We ran PET-OMAD-S+D3(BJ) (machine-learned potential) on BiGaSeO6 [P312] and found that its Hill-averaged shear modulus G$_H$ is 69.02 GPa, its VRH Young's modulus is 180.1 GPa, its elastic tensor component C$_{11}$ is 282.2 GPa, its elastic tensor component C$_{12}$ is 133.9 GPa, its elastic tensor component C$_{13}$ is 96.19 GPa and its elastic tensor component C$_{33}$ is 198.5 GPa. When MgCu$_5$ [P$\bar{6}$2m] is calculated with EAM (force field), the Hill-averaged shear modulus G$_H$ is 19.62 GPa, the VRH Young's modulus is 55.37 GPa, the elastic tensor component C$_{11}$ is 107.2 GPa, the elastic tensor component C$_{12}$ is 88.55 GPa, the elastic tensor component C$_{13}$ is 94.50 GPa and the elastic tensor component C$_{33}$ is 215.7 GPa. When Li$_2$NbVS$_4$ [P$\bar{6}$m2] (in the unit cell of Li$_2$NbVSe$_4$) is calculated with PET-OMat-S (machine-learned potential), the Hill-averaged shear modulus G$_H$ is 28.44 GPa, the VRH Young's modulus is 58.94 GPa, the elastic tensor component C$_{11}$ is 71.02 GPa, the elastic tensor component C$_{12}$ is -9.47 GPa, the elastic tensor component C$_{13}$ is -2.68 GPa and the elastic tensor component C$_{33}$ is 79.14 GPa. We ran MACE-MPA-0 (machine-learned potential) on RbNbO3 [R3m] (on the lattice of KNbO3) and found that its Hill-averaged shear modulus G$_H$ is 38.34 GPa, its VRH Young's modulus is 103.7 GPa, its elastic tensor component C$_{11}$ is 215.6 GPa, its elastic tensor component C$_{12}$ is 82.22 GPa, its elastic tensor component C$_{13}$ is 57.32 GPa and its elastic tensor component C$_{33}$ is 228.9 GPa. We ran MACE-MPA-0 (machine-learned potential) on Fe2Ir2Pd3 [R3m] and found that its Hill-averaged shear modulus G$_H$ is 86.41 GPa, its VRH Young's modulus is 226.7 GPa, its elastic tensor component C$_{11}$ is 351.0 GPa, its elastic tensor component C$_{12}$ is 145.9 GPa, its elastic tensor component C$_{13}$ is 115.1 GPa and its elastic tensor component C$_{33}$ is 354.1 GPa. When MnFe$_4$Co$_2$Pd [I4/mmm] is calculated with MACE-MPA-0 (machine-learned potential), the Hill-averaged shear modulus G$_H$ is 58.81 GPa, the VRH Young's modulus is 157.7 GPa, the elastic tensor component C$_{11}$ is 193.4 GPa, the elastic tensor component C$_{12}$ is 141.8 GPa, the elastic tensor component C$_{13}$ is 158.5 GPa and the elastic tensor component C$_{33}$ is 182.1 GPa. We ran PET-OMAD-S (machine-learned potential) on ordered AuIn$_{0.5}$Al$_{0.5}$S$_{0.5}$Se$_{1.5}$ [P1] and found that its Hill-averaged shear modulus G$_H$ is 11.81 GPa, its VRH Young's modulus is 30.76 GPa, its polycrystalline Poisson's ratio ν (Hill average) is 0.303, its longitudinal acoustic velocity (polycrystalline average) is 2.454 km/s, its polycrystalline transverse sound velocity is 1.305 km/s and its Θ$_D$ (elastic) is 150.3 K. We ran PET-OMat-S (machine-learned potential) on Co$_2$RuPd [P2$_1$/m] and found that its Hill-averaged shear modulus G$_H$ is 90.99 GPa, its VRH Young's modulus is 235.2 GPa, its polycrystalline Poisson's ratio ν (Hill average) is 0.293, its longitudinal acoustic velocity (polycrystalline average) is 5.447 km/s, its polycrystalline transverse sound velocity is 2.949 km/s and its Θ$_D$ (elastic) is 417.7 K. When CdPb4Se5 [I4/mmm] is calculated with PET-OMat-S (machine-learned potential), the Hill-averaged shear modulus G$_H$ is 21.79 GPa, the VRH Young's modulus is 55.64 GPa, the elastic tensor component C$_{11}$ is 69.85 GPa, the elastic tensor component C$_{12}$ is 40.51 GPa, the elastic tensor component C$_{13}$ is 13.07 GPa and the elastic tensor component C$_{33}$ is 100.7 GPa. When In2Al4N3As3 [P3m1] is calculated with PET-OMat-S (machine-learned potential), the Hill-averaged shear modulus G$_H$ is 31.11 GPa, the VRH Young's modulus is 82.92 GPa, the elastic tensor component C$_{11}$ is 112.0 GPa, the elastic tensor component C$_{12}$ is 53.99 GPa, the elastic tensor component C$_{13}$ is 64.30 GPa and the elastic tensor component C$_{33}$ is 173.5 GPa. We ran SevenNet-0 (machine-learned potential) on Ti$_2$MnCoSb$_2$ [R3m] and found that its Hill-averaged shear modulus G$_H$ is 37.42 GPa, its VRH Young's modulus is 101.5 GPa, its elastic tensor component C$_{11}$ is 174.4 GPa, its elastic tensor component C$_{12}$ is 93.56 GPa, its elastic tensor component C$_{13}$ is 93.10 GPa and its elastic tensor component C$_{33}$ is 154.7 GPa. When Y$_3$RuSn$_3$Ge$_2$ [P$\bar{6}$2m] is calculated with PET-MAD-S 1.6 (machine-learned potential), the Hill-averaged shear modulus G$_H$ is 28.60 GPa, the VRH Young's modulus is 76.57 GPa, the elastic tensor component C$_{11}$ is 103.3 GPa, the elastic tensor component C$_{12}$ is 75.17 GPa, the elastic tensor component C$_{13}$ is 48.74 GPa and the elastic tensor component C$_{33}$ is 163.9 GPa. When HfPt$_2$ [I4/mmm] is calculated with SevenNet-0 (machine-learned potential), the Hill-averaged shear modulus G$_H$ is 25.43 GPa, the VRH Young's modulus is 73.00 GPa and the polycrystalline Poisson's ratio ν (Hill average) is 0.435. We ran MACE-MPA-0 (machine-learned potential) on HfMo$_6$P$_4$ [P$\bar{6}$m2] and found that its Hill-averaged shear modulus G$_H$ is 65.54 GPa, its VRH Young's modulus is 176.8 GPa, its elastic tensor component C$_{11}$ is 273.2 GPa, its elastic tensor component C$_{12}$ is 179.3 GPa, its elastic tensor component C$_{13}$ is 149.7 GPa and its elastic tensor component C$_{33}$ is 259.4 GPa. We ran PBEsol on Sc$_5$Co$_4$Ge [P4/mmm] and found that its Hill-averaged shear modulus G$_H$ is 48.84 GPa, its VRH Young's modulus is 128.2 GPa, its elastic tensor component C$_{11}$ is 177.2 GPa, its elastic tensor component C$_{12}$ is 69.29 GPa, its elastic tensor component C$_{13}$ is 93.40 GPa and its elastic tensor component C$_{33}$ is 161.9 GPa. We ran SevenNet-0 (machine-learned potential) on CoPtAl$_6$ [R3m] and found that its Hill-averaged shear modulus G$_H$ is 28.99 GPa, its VRH Young's modulus is 79.58 GPa, its elastic tensor component C$_{11}$ is 176.1 GPa, its elastic tensor component C$_{12}$ is 114.7 GPa, its elastic tensor component C$_{13}$ is 72.34 GPa and its elastic tensor component C$_{33}$ is 113.1 GPa.